DFT results

When the potassium sulfide KS (space group Immm, #71) is calculated with DFT (PBEsol), the mean atomic volume is 31.8 Å^3/atom.

We ran r²SCAN+SOC on W3Mo5 intermetallic (space group Fmmm, #69) and found that its mean atomic volume is 15.8 Å^3/atom.

We ran r²SCAN+D3(BJ) on MoHfS3Te (space group P3m1, #156) and found that its ρ is 6.484 g/cm3, its average distance from each atom to its closest neighbor is 2.533 angstrom and its average distance from the Hf site to its 3 nearest neighbors is 2.467 angstrom.

We ran DFT (PBEsol) on the titanium lithium antimonide Ti2LiSb3 (space group P-4m2, #115) (using the Ti2ZnSb3 cell parameters) and found that its c-axis resistivity–mean free path product is 24.70 10⁻¹⁶ Ω m².

When BaSrMg4Ag6 intermetallic (space group P6/mmm, #191) is calculated with r2SCAN meta-GGA, the mean atomic volume is 23.4 Å^3/atom.

When Pt8Cu (space group I4/mmm) is calculated with r2SCAN meta-GGA, the mean atomic volume is 14.9 Å^3/atom.

We ran SevenNet-0 (machine-learned potential) on the copper bismuth selenide Cu3BiSe4 (space group I-42m, #121) and found that its Voigt–Reuss–Hill shear modulus is 7.68 GPa, its VRH-averaged elastic modulus E is 21.98 GPa, its C11 is 61.62 GPa, its C12 is 50.54 GPa, its C13 is 48.82 GPa and its C33 is 57.76 GPa.

When TiPt6Pd intermetallic (space group P4/mmm, #123) (+2% biaxial strain parallel to (001)) is calculated with HSE06 hybrid DFT (remark: doubtful), the strain energy is 8.854 meV/atom.

We ran r²SCAN-L on Zr2BiSb (space group R3m) (-1.5% uniaxial strain along [0001]) and found that its electronic density of states near the Fermi level (within about 0.2 eV) is 0.321 states/eV per atom and its Fermi velocity averaged over the Fermi surface is 2.807 10⁵ m/s.

We ran BEEF-vdW on the magnesium copper boride Mg2Cu6B (space group Fm-3m, #225) and found that its electronic density of states near the Fermi level (within about 0.2 eV) is 0.261 states/eV per atom.

When HgZnSeS (space group Cc) is calculated with WC (remark: doubtful: it includes the strain energy of another functional's geometry), the E_form is -0.47 eV atom⁻¹.

When MoWCdSrO8 (space group I-4, #82) is calculated with DFT (PBEsol), the C33 is 116.9 GPa, the C44 is 16.56 GPa, the Poisson's ratio (Voigt–Reuss–Hill average) is 0.372, the longitudinal sound velocity vl (polycrystalline) is 4.273 km s⁻¹, the shear sound speed (polycrystalline) is 1.928 km s⁻¹ and the elastic Debye temperature θD is 273.3 K.

We ran HSE06 hybrid DFT on the beryllium zinc selenide Be2Zn3Se5 (space group R3m, #160) and found that its mean atomic volume is 20.7 Å^3/atom.

We ran TASK on Ca4SeTe3 (space group R3m) and found that its theoretical smallest valence-to-conduction band gap at the same k-point is 4.590 eV.

When CoAl4 intermetallic (space group I4/mmm, #139) (sheared by +2.25% between the [110] and [001] axes) is calculated with r2SCAN meta-GGA, the resistivity ρ at 300 K is 8.1 μΩ cm.

We ran r2SCAN meta-GGA on Ag3PdNi intermetallic (space group P2/m, #10) (at 4 gigapascals) (remark: doubtful; without LO-TO splitting) and found that its ω_max(Γ) is 239 cm⁻¹.